First-principles data

| Crystal | Space group | System | Method | Calculated Eg [eV] | expt. |
|---|---|---|---|---|---|
| dicobalt germanide (Co2Ge) | P63/mmc | external pressure of 6 GPa | LDA | 0.00 | Co2Ge (hexagonal, P63/mmc) at ambient pressure: band gap = 0 eV (metallic, no gap) |